- glassy ZrO2, reaction Zr-O + H2 → Zr-H + H-O of one molecule with one Zr-O bond, single reaction site picked for a low TS: breaking bond 2.07 Å, first shell of attacked Zr 6 O, first shell of leaving O 3 Zr, angles to the bond at leaving atom 126° and 129°: r2SCAN+rVV10 (remark: this method missed its lab check on reaction energies; a learned potential made the glass; other bonds change too; the search is unsure in glasses with a metal; the attacked bond doesn't fully break) ΔrE relative to the infinitely separated molecule and glass, negative if exoergic 0.54 eV
- gas-phase abstraction reaction of H atoms with ZrF4 to give ZrF3 and HF: PBE0-D3(BJ)//ωB97X-D3(BJ) (remark: the same calculation in ωB97M-V missed its lab check on transition metals' reaction enthalpies) ΔH_rxn at 298 K 86.0 kJ/mol
- amorphous InGaZnO4, O atom (bonded to 1 Ga and 2 Zn; 2.85 Å from the defect) at an O vacancy holding one H (charge +1; as H on metal; the missing O was bonded to 2 Ga and 1 Zn; nearest metals Ga at 1.8 Å, Zn at 2.0 Å, Ga at 2.8 Å, In at 2.9 Å and In at 3.4 Å): r²SCAN (remark: not checked against measurements; a learned potential made the glass; includes a lasting rearrangement of the glass; without the cell's charged background, about 0.2 eV higher per unit of positive charge; with the core hole its sign may differ) initial-state chemical shift of the O 1s binding energy from its mean in the defect-free film -0.68 eV, ΔEB(O 1s, initial state) with respect to the same site in the defect-free cell -0.01 eV
- bare Ru(0001), surface Ru atom (bonded to 9 Ru, and to O of the adsorbate; level with the adsorbate-free surface's top heavy atom; one of 2 alike) beside intact adsorbed MeSO3H, coverage 0.99 per nm²: r2SCAN on r2SCAN+rVV10 geometries (remark: at best metastable, as a reacted form is lower) Bader charge on Ru in the ground state 0.10 e, net Bader charge of the core-ionized ruthenium atom, core-hole charge included -0.18 e
- a proton bound to O at the 180° domain wall on (100) in polar orthorhombic (Pca21) ZrO2, with the tetragonal pattern kept and the polar layers in register, charge +1, defect at (0.25, 0.75, 0.25) of the non-polar parent's cell, 3-fold O site, one defect per 51 Å² of wall: LDA on r2SCAN+rVV10 geometries (remark: not checked against measurements; uncorrected for its images' field, which can attract the wall) defect energy offset between the two domains, magnitude 0.004 eV
- TaN [P-6m2], one F atom captured by the N monovacancy, F coordinated by 6 Ta and 8 N: PBEsol on rescaled r2SCAN geometries (remark: not checked against measurements) vacancy trapping energy of interstitial fluorine neglecting zero-point energy (positive when trapping is favorable) 3.30 eV, zero-point-corrected vacancy binding energy E_bind of interstitial F (ZPE from r2SCAN, positive when binding is favorable) 3.36 eV
- amorphous Ga-Zn oxide (Ga:Zn = 5:1), O atom (neighbours Ga at 1.80 Å (which has 4 O), Ga at 1.82 Å (5 O), Ga at 2.26 Å (5 O); 2.73 Å from the defect) at interstitial H (charge -1; as H on metal; nearest metals Ga at 1.7 Å, Ga at 2.0 Å, Ga at 2.2 Å, Ga at 2.7 Å and Ga at 2.9 Å): r2SCAN ΔSCF (remark: not checked against measurements; a learned potential made the glass; usually not the lowest form at this charge; without the cell's charged background, about 0.2 eV higher per unit of positive charge) O 1s XPS binding energy shift vs. the mean over O atoms in the defect-free film -0.53 eV
- decomposition of adsorbed SiCl3N(C(CH3)(NCH3))(CH3) to adsorbed SiCl2N(C(CH3)(NCH3))(CH3) and adsorbed Cl over the Ni/Si-terminated (111) surface of NiSi: harmonic transition-state theory on r2SCAN+rVV10//rev-vdW-DF2 (remark: the same calculation in rev-vdW-DF2 missed its lab check on barriers) log10 of the reverse rate constant in s⁻¹ at 300 °C, per site at unit coverages -11.2, log10 of the reactive sticking coefficient at 300 °C -2.3
- atomic N adsorbed on amorphous Al2O3 with 7.2 F per nm², surface concentration 0.90E14 cm-2: r2SCAN+rVV10 (remark: one small patch, and a learned potential made the glass; the surface is metastable, as it has a lower form; a bond of the surface opens) shortest bond from adsorbate N to surface Al 1.90 Å, shortest bond from adsorbate N to surface O 1.34 Å
- He–Se pair (neutral atoms, isolated), lowest-energy electronic solution found, vs. two non-interacting atoms: scalar-relativistic ωB97M-V (remark: not checked against measurements) energy relative to the separated atoms at R = 1.3 Å 3.290 eV, energy relative to the separated atoms at R = 1.4 Å 2.416 eV, energy relative to the separated atoms at R = 1.5 Å 1.910 eV, energy relative to the separated atoms at R = 1.6 Å 1.621 eV, energy relative to the separated atoms at R = 1.8 Å 1.376 eV, energy relative to the separated atoms at R = 2 Å 0.722 eV
- a-SiO2 (4.1 OH/nm²), MoO2Cl2 adsorbed on a full inhibitor layer of acetylacetone (enol) (bound by Hacac → C5H7O2* + H*; 0.7 per nm²), surface cell area 1.45 nm², p = 10 Pa: transition-state theory on r2SCAN+rVV10 (remark: not checked against measurements; one patch of a glass that a learned potential made; the slab has a lower form; with estimated vibrations) log10 of the equilibrium fractional coverage by the intact molecule at 400 °C, ignoring reactions -6.4
- 4H-SiC [P63mc], Pd on Si's site, 4H polytype, hexagonal (h) Si site, charge -1, 3 unpaired electrons: PBEsol (partly with r2SCAN force constants) + T-matrix (remark: not checked against measurements; the defect's scattering is probably a little low; a weak resonance can come from the cell's size; leaves out scattering by the defect's spin or reorientation; from a small supercell, whose images affect the defect strongly) phonon-scattering resonance frequency f_res 3.7 THz
- the reaction cyclo[C(CHCH3)CHCHCHCH]* + O* → cyclo[C(CHCH2)CHCHCHCH]* + OH* on Mo(110): rev-vdW-DF2 (remark: not checked against measurements) reaction energy E_rxn, non-interacting separate adsorbates 0.32 eV
- the gas-phase ligand exchange Ga(CH3)3 + SiH2Cl2 → GaH(CH3)2 + SiHCl2CH3: ωB97M-V//ωB97X-D3(BJ) (remark: not checked against measurements) ΔH_rxn at 298 K -28.3 kJ/mol, ΔGr at 1 bar and 100 °C -29.8 kJ/mol, ΔGr at 1 bar and 200 °C -30.7 kJ/mol, ΔGr at 1 bar and 300 °C -31.7 kJ/mol, ΔGr at 1 bar and 400 °C -32.8 kJ/mol
- decomposition of surface-bound CH3NC(CH3)(O)NCH3 to surface-bound CH3NC(CH3)(O)NCH2 and hydrogen adatom on Co(0001): RPBE//rev-vdW-DF2 (remark: not checked against measurements) reaction energy E_rxn, non-interacting separate adsorbates 0.02 eV
- Si–Sr pair (neutral atoms, isolated), lowest-energy electronic solution found, vs. two non-interacting atoms: scalar-relativistic ωB97M-V (remark: not checked against measurements) energy relative to the separated atoms at R = 1.1 Å 77.90 eV, energy relative to the separated atoms at R = 1.2 Å 52.16 eV, energy relative to the separated atoms at R = 1.3 Å 34.86 eV, energy relative to the separated atoms at R = 1.4 Å 23.37 eV, energy relative to the separated atoms at R = 1.5 Å 15.78 eV, energy relative to the separated atoms at R = 1.6 Å 10.75 eV
- a-TiO2 (4.1 OH/nm²), reaction [C4H9S]* + Ru(tmm)(CO)3 → [C4H9S]Ru(tmm)(CO)2* + CO (Ru(tmm)(CO)3 = tricarbonyl(trimethylenemethane)ruthenium) at a full inhibitor layer of butanethiol (bound by BuSH + OH* → C4H9S* + H2O; 2.7 per nm²), less one molecule per cell,, surface cell area 1.46 nm², p = 10 Pa: transition-state theory on optB88-vdW//r2SCAN+rVV10 (remark: not checked against measurements; from a constrained structure, not a true saddle; one patch of a glass that a learned potential made; with estimated vibrations) activation energy for reaction out of the adsorbed state from the Arrhenius equation at 250 °C 0.90 eV, log10 of the rate constant from the adsorbed state in s⁻¹ at 250 °C 4.5, log10 of the back-reaction rate constant in s⁻¹ at 250 °C 10.2, log10 of the reactive sticking probability at 250 °C -6.7
- the gas-phase dissociation ZrCl4(PH3) → ZrCl4 + PH3: PBE0-D3(BJ)//ωB97X-D3(BJ) (remark: not checked against measurements) dissociation energy at 0 K 0.45 eV
- gaseous WO(OH)2⁻, doublet, anion of: dihydroxooxotungsten: ωB97X-D3(BJ) center-to-ligand d_min(W–O) 1.717 Å, maximum centre-to-ligand W–O distance 1.957 Å, minimum O-W-O angle 118 degrees, widest angle at tungsten between two W–O bonds 121 degrees
- gas-phase reaction [BH2Me]2 → 2 BH2Me: a collision-limit estimate on CCSD(T)//PBE0-D3(BJ) (remark: not checked against measurements) log10 k∞ (s⁻¹), upper bound, 200 °C 4.8, log10 k∞ (s⁻¹), upper bound, 300 °C 7.4, log10 k∞ (s⁻¹), upper bound, 400 °C 9.1
- monoclinic HfO2 [P2_1/c], Sn-on-Hf substitution neighboring interstitial N, charge -3, on the O site with 3 Hf at 2.04 to 2.14 Å, atom: N with 3 Hf at 2.12 to 2.24 Å, 1 Sn at 2.14 Å and 5 O at 2.45 to 2.74 Å, part of the defect: r2SCAN ΔSCF (remark: such values missed their lab check) N 1s BE shift referenced to the nitrogen-on-oxygen defect with charge -1 -0.65 eV, initial-state component of the N 1s XPS chemical shift, referenced to nitrogen substituting for oxygen in the -1 charge state -0.46 eV, final-state relaxation contribution to the N 1s BE shift (reference: N on the O sublattice at charge -1) -0.19 eV
- amorphous In-Zn mixed oxide with a molar In-to-Zn ratio of 2:1, In atom (neighbours O at 2.10, 2.13, 2.15, 2.17, 2.27 and 2.62 Å; nearest metal Zn at 2.76 Å), melt-quench model no. 1, without defects: r²SCAN (remark: not checked against measurements; a learned potential made the glass) initial-state chemical shift of the In 1s binding energy from its mean in the defect-free film -0.03 eV
- H–Nb pair (neutral atoms, isolated), lowest-lying state found, central collision (b = 0), energy in the centre-of-mass frame: scalar-relativistic LDA (remark: not checked against measurements) r_min(E = 1 eV) 1.183 Å, r_min(E = 3 eV) 1.104 Å, r_min(E = 10 eV) 0.940 Å, r_min(E = 30 eV) 0.740 Å, r_min(E = 100 eV) 0.518 Å, r_min(E = 300 eV) 0.3339 Å
- amorphous Ga-Zn mixed oxide with a molar Ga-to-Zn ratio of 1:1, O atom (bonded to 1 Ga and 3 Zn at 1.86 to 2.11 Å), melt-quench model no. 2, without defects: r²SCAN (remark: such values missed their lab check; a learned potential made the glass) oxygen-17 quadrupolar coupling C_Q 2.89 MHz, ηQ 0.72
- graphite(0001), one impact of a neutral 30 eV Ar atom, incident along the normal, aimed at a point 0.1 Å from the middle of the widest gap between the top atoms, on a line that passes 1.32 Å from C at the top and 1.36 Å from C at the top, slab at 0 K, at the moment of the greatest force on the projectile: r²SCAN (remark: not checked against measurements; one trajectory, not a mean) potential energy relative to the slab at rest and the projectile at infinity 16.63 eV
- the aqueous equilibrium [MoO3F(H2O)2]⁻ ⇌ [MoO3F(OH)(H2O)]²⁻ + H⁺: ωB97M-V/SMD//B3LYP-D4 with 12 explicit outer waters (remark: this method missed its lab check; the method's mean absolute error on like measurements is 1.6 log units) pKa (25 °C) 8.7, standard molar Gibbs energy of reaction at 25 °C 49.9 kJ/mol
- In3AlAs4 [P-43m], Mo on Al's site, an ordered alloy: DD-RSH-CAM nearest-neighbour Mo–As distance, charge state 0 2.52 Å, displacement of Mo from the lattice site in charge state 0 0.14 Å
- hydrolysis of the Si-Si bond in Si(SiH3)3-SiH3 (a cluster model of silicon) in aqueous solution, direct pathway with no adduct intermediate, in pure water, 3 extra water molecules treated explicitly: ωB97M-V/SMD//B3LYP-D4 (remark: this method missed its lab check; in ωB97M-V/SMD it lies below a neighboring minimum, so is no barrier from that side) Gibbs energy ΔG at 25 °C of transition state 2 (2 hydrogen transfers) referenced to infinitely separated reactants 138.6 kJ/mol
- gas-phase dissociative electron attachment e⁻ + GeCl2(OMe2) → GeCl(OMe2) + Cl⁻: B2GP-PLYP-D3(BJ)//ωB97X-D3(BJ) (remark: not checked against measurements) thermochemical threshold Eth(0 K) 0.60 eV
- bare W(110), reaction [S]* + Mo(MeCp)(CO)2(NO) → [S]Mo(MeCp)(CO)(NO)* + CO (Mo(MeCp)(CO)2(NO) = dicarbonyl(methylcyclopentadienyl)(nitrosyl)molybdenum) at a full inhibitor layer of butanethiol (bound by BuSH → C4H9* + S* + ½ H2; 2.7 per nm²), 1.48 nm² cell, gas at 10 Pa: transition-state theory on rev-vdW-DF2//r2SCAN+rVV10 (remark: not checked against measurements; with estimated vibrations) lg(r_net / s⁻¹) per site, competing pathways excluded, T = 150 °C -16.4, lg(r_net / s⁻¹) per site, competing pathways excluded, T = 250 °C -14.3, lg(r_net / s⁻¹) per site, competing pathways excluded, T = 350 °C -12.8
- amorphous In-Ga-Zn oxide (In:Ga:Zn = 1:3:2), In atom (neighbours O at 2.04, 2.11, 2.11, 2.18 and 2.20 Å; nearest metal Zn at 2.97 Å; 4.32 Å from the defect) at an O vacancy (charge +1; the missing O was bonded to 1 In, 1 Ga and 2 Zn; nearest metals Ga at 1.6 Å, Zn at 1.9 Å, Zn at 2.3 Å, In at 2.7 Å and Ga at 3.5 Å): LAK on r2SCAN geometries (remark: not checked against measurements; a learned potential made the glass; the isotropic part lacks core polarization; this form is never the stable one in HSE06) ¹¹⁵In isotropic hyperfine coupling constant 58.3 MHz, A_min(¹¹⁵In) (hyperfine principal value of smallest magnitude) 54.6 MHz, ¹¹⁵In hyperfine coupling tensor principal component (intermediate in magnitude) 55.6 MHz, largest-magnitude eigenvalue of the In-115 hyperfine matrix 64.6 MHz
- bare β-Mo2N(001), etch step HBr(g) → Br (on 2 Mo) + H (on 1 N) (HBr splitting its H-Br bond, starting over Mo and N), 1.44 nm² cell: RPBE//r2SCAN+rVV10 (remark: not checked against measurements; its electronic state is in doubt; r2SCAN+rVV10's magnetism here may be an artefact; the surface is metastable, as it has a lower form) reactant adsorption energy before reaction (negative means binding) 0.07 eV, energy of the product relative to the separated reactants -1.19 eV